Simulation summary

Within DFT (r2SCAN), Sc$_{4}$N$_{3}$ (I4/mmm) is found to have a crystallographic density D$_{x}$ of 4.01 g/cc, a cohesion energy of 6.19 eV per atom and a N(E$_{F}$) of 0.333 per eV per atom.